Formula, Symmetry, System, Theory, Remark, Result
hexagonal NbZrN2, "P-6m2, hexagonal", +2.4% strain applied along the [11-20] axis, DFT (LDA), -, density of states N(E) averaged over approximately E_F ± 0.2 eV 0.418 states/eV per atom; average Fermi velocity 4.139 10⁵ m/s
monoclinic Ge11Si, "Cm, monoclinic", -, DFT-PBE, -, cell length a 21.05 Å; unit-cell edge length b 4.060 Å; c lattice constant 7.015 Å; volumetric mass density 4.856 g/cm^3; mean nearest-neighbor separation 2.471 Å; conventional-cell β 109.4 deg
orthorhombic MoNbB4, "Pmmm, orthorhombic", -, MACE-MPA-0 (machine-learned potential), -, average volume per atom 9.1 Å³ per atom
monoclinic niobium diantimonide, "C2/m, monoclinic", biaxially strained by +0.8% in the (010) plane, DFT-PBEsol, -, energy relative to the unstrained structure 1.887 meV/atom; average in-plane stress (tensile positive) 1.756 GPa
SnSeS, -, "two-dimensional structure, biaxial strain ε_∥ = +3%", DFT (LDA), -, mean nearest-neighbor separation 2.629 Å; thickness between the outermost atoms 3.137 Å; shortest bond length from Se to its first coordination sphere 2.698 Å; d_max from Se to its first coordination shell 2.701 Å
Zr4N4Cl3Br, -, two-dimensional structure, DFT-HSE06, doubtful, ionization potential 7.14 eV
trigonal ordered AgCl0.25I0.75, "P3m1, trigonal", -, HSE06@PBE, -, calculated min. direct gap 2.043 eV
rhombohedral AgNi, "R-3m, rhombohedral", +0.5% strain applied along the [0001] axis, DFT-PBE, doubtful, density of states N(E) averaged over approximately E_F ± 0.2 eV 0.997 states/eV per atom
trigonal CuAg, "P3m1, trigonal", -, vdW-DF-cx, -, density of states N(E) averaged over approximately E_F ± 0.2 eV 0.276 states/eV per atom; average Fermi velocity 11.64 10⁵ m/s
tetragonal Al2CuCo, "P4/mmm, tetragonal", at a pressure of 2.5 GPa, SevenNet-0 (machine-learned potential), -, average volume per atom 12.4 Å³ per atom
hexagonal TiSiC2, "P63mc, hexagonal", -, DFT-PBE, -, calculated electronic band gap 1.19 eV
orthorhombic Nb2WHfSi4, "Pmmm, orthorhombic", at a pressure of 20 GPa, DFT-r2SCAN, -, density of states N(E) averaged over approximately E_F ± 0.2 eV 0.444 states/eV per atom
tetragonal ordered InP0.5As0.5, "P-4m2, tetragonal", at a pressure of 1 GPa, GFN1-xTB (tight binding), without LO-TO splitting, top zone-centre optical mode 336 cm-1
trigonal ZrWTa4C6, "P3m1, trigonal", -, DFT-PBEsol, -, density of states N(E) averaged over approximately E_F ± 0.4 eV 0.312 states/eV per atom
CuIn, Pm-3m, -, DFT-PBEsol, -, density of states N(E) averaged over approximately E_F ± 0.2 eV 0.400 states/eV per atom
tetragonal In6Au6Zr3Hf, "I-42m, tetragonal", biaxially strained by -0.8% in the (001) plane, DFT-r2SCAN, doubtful, energy relative to the unstrained structure 1.335 meV/atom